Simulation summary

TaAl2 [Pnma], Zr substituting for Ta, 1 in 8
functional: optB86b-vdW
density of states within about 0.4 eV of the Fermi level: 0.389 states/eV per atom

ordered Hf0.5Zr0.5TaSe4 [Cm, monoclinic]
functional: rVV10
density of states within about 0.4 eV of the Fermi level: 0.429 states/eV per atom

Ca2Ni2Ge, slab model of the (100) surface, thickness: approx. 9 Å, indexing: ordered cell, substitution: Ba for outermost Ca
functional: HSE03
computed band gap: 0.00 eV

Hg2Zn5Te7 [I-4m2, tetragonal], neutral tellurium self-interstitial (Te_i), 28-atom supercell
functional: DSH
computed widest gap near the Fermi level: 1.398 eV
computed gap between filled and empty levels: 1.398 eV

CaBi2O4(010) surface [Fdd2, orthorhombic], 8.9 Å thick film
functional: DFT (PBEsol)
surface energy: 0.51 J/m2

TlHCl2 [P21/m, monoclinic], two-dimensional (2D) nanosheet, thickness of 3 layers
functional: HISS+SOC
ionization potential: 7.67 eV

BiAt [C2/m], Pb substituting for Bi (5-fold site), 1 in 12
functional: MS0
remark: doubtful
net spin moment of the cell: 0.472 μB
largest spin moment on one atom: 0.086 μB

HfZrSbAs [P-6m2]
functional: rev-vdW-DF2
density of states within about 0.2 eV of the Fermi level: 0.269 states/eV per atom

Bi2SO6(001) surface [C2/c, monoclinic], 3.9 Å thick film
functional: HSE06 hybrid DFT
mean distance to the nearest neighbour: 1.732 Å
distance between the film's outermost nuclei: 2.206 Å
shortest distance between two atoms: 1.454 Å

TiRh5 [Cmmm], (100) surface, 5.7 Å film
functional: DFT (PBEsol)
computed band gap: 0.00 eV

Rh5Pt3(110) surface [P4/mmm, tetragonal], 7.7 Å thick film
functional: r2SCAN meta-GGA
remark: doubtful
density of states within about 0.2 eV of the Fermi level: 1.578 states/eV per atom

ordered Cs0.5Na0.5Mg0.75Cd0.25Sb [Cm, monoclinic]
functional: DFT (PBEsol)
volume: 31.6 Å³/atom

Ti6MoCo5 [Immm, orthorhombic]
functional: DFT (PBEsol)
remark: without LO-TO splitting
highest zone-center phonon: 316 cm-1

NiAsO4 [I41md, tetragonal]
functional: DFT (PBEsol)
largest spin moment on one atom: 0.760 μB

Ir2Co(100) surface [C2/m, monoclinic], 14.0 Å thick film
functional: BLYP
density of states within about 0.2 eV of the Fermi level: 1.341 states/eV per atom
spin polarisation near the Fermi level: -7.81 %
largest spin moment on one atom: 1.547 μB

Eu(11-20) surface [P63/mmc, hexagonal], 11.4 Å thick film
functional: HSE06 hybrid DFT
remark: doubtful: it includes the strain energy of another functional's geometry
surface energy: 0.29 J/m2

Mn2Pt6Ni(001) surface [Fmmm, orthorhombic], 5.8 Å thick film
functional: DFT (PBEsol)
remark: not the ground state
mean distance to the nearest neighbour: 2.607 Å
distance between the film's outermost nuclei: 3.946 Å
shortest distance between two atoms: 2.598 Å

Sr4PbS5(110) surface [I4/m, tetragonal], 6.7 Å thick film
functional: HSE06 hybrid DFT
surface energy: 0.68 J/m2

Cu3AsSe4 [I-42m], Be substituting for Cu (site 1 of 2), 1 in 12
functional: MACE-MPA-0 (machine-learned potential)
substitution energy: -0.82 eV

Y5IrRhO12 [C2, monoclinic]
functional: DFT (PBEsol)
magnetic moment: 0.05 μB/atom

Pb7Se6Te(001) surface [C2/m, monoclinic], 9.6 Å thick film
functional: r2SCAN meta-GGA
ionization potential: 4.64 eV

Co6Al5Ge(010) surface [Cmmm, orthorhombic], 6.0 Å thick film
functional: BEEF-vdW
density of states within about 0.2 eV of the Fermi level: 0.731 states/eV per atom
largest spin moment on one atom: 0.000 μB

Co5CuGa4 [P4/mmm, tetragonal]
functional: PBEsol+DMFT
largest lasting moment of a d shell in the paramagnet: 0.415 μB
largest instantaneous moment of a d shell: 1.452 μB
mass enhancement of the quasiparticles: 1.678

RhCo3Al4 [P4/mmm, tetragonal], neutral antisite aluminum on the rhodium sublattice (Al_Rh), 32-atom supercell
functional: SOGGA11
remark: doubtful
density of states within about 0.4 eV of the Fermi level: 0.530 states/eV per atom
net spin moment of the cell: 0.072 μB

In2PSb [I-42d], (110) surface, 4.4 Å film
functional: HSE06 hybrid DFT
mean distance to the nearest neighbour: 2.571 Å
distance between the film's outermost nuclei: 3.185 Å
shortest distance between two atoms: 2.492 Å

Ga6N5P [R3, rhombohedral]
functional: B1WC
onset of strong absorption (10 per μm): 4.221 eV
reflectance at 589 nm: 19.76 %
refractive index at 589 nm: 2.601
extinction coefficient at 589 nm: 0.003
refractive index at 193 nm: 2.819
extinction coefficient at 193 nm: 1.385

Y3Au2Ge4(001) surface [C2/m, monoclinic], 16.0 Å thick film
functional: r2SCAN-L
work function: 4.07 eV

PdPtSb2 [P-3m1, trigonal]
functional: mBEEF
density of states within about 0.4 eV of the Fermi level: 0.494 states/eV per atom

Ba12Sr10CaMg [C2/m, monoclinic]
functional: EV93
computed band gap: 0.00 eV

Ti2Pt2Pd [P4/mbm], neutral Ti vacancy, 30-atom cell, from the pure elements
functional: PET-OMat-S (machine-learned potential)
formation energy: 2.65 eV

NiCuAl [Cmcm], (010) surface, 11.7 Å film
functional: N12
remark: doubtful: it includes the strain energy of another functional's geometry
surface energy: 2.16 J/m2

Ta8RuAlC6 [P-6m2, hexagonal]
functional: HISS
density of states within about 0.4 eV of the Fermi level: 0.279 states/eV per atom
shear modulus (Hill average): 182.7 GPa
Young's modulus (Hill average): 454.3 GPa
elastic constant C11: 564.6 GPa
elastic constant C12: 170.7 GPa
elastic constant C13: 168.2 GPa